DFT results

| Formula | Space group | Case | Method | Result |
|---|---|---|---|---|
| ZnCuAgSiTe4 | I-4 | - | HSE06 hybrid DFT | energy of formation -0.28 eV/atom |
| ordered Mg0.5Cd0.5S | Cm | - | PET-MAD-S 1.6 (machine-learned potential) | volume 24.0 Å³/atom |
| ordered In0.5Al0.5Zr3 | P4/mmm | - | HSE06 hybrid DFT | bulk modulus 102 GPa |
| Sn2Ba3O7 | Cmmm | +2% (001) biaxial strain | rigid-ion Morse (force field) | volume 15.5 Å³/atom |
| ordered Ba0.5Sr0.5PdGa | P-3m1 | - | r2SCAN meta-GGA | resistivity from phonons at 300 K (in the basal plane) 28.61 μΩ cm; resistivity from phonons at 300 K (along c) 99.69 μΩ cm; electron-phonon coupling constant λ 0.644; electrons' mean free path at 300 K 4.631 nm |
| TaAlO4 | C2/m | - | DFT (PBEsol) | static permittivity 11.5 |
| cubic GaSb | - | - | r2SCAN meta-GGA | volume 28.8 Å³/atom |
| AuNa2Br | Fm-3m | - | PET-MAD-S 1.6 (machine-learned potential) | bulk modulus 23 GPa |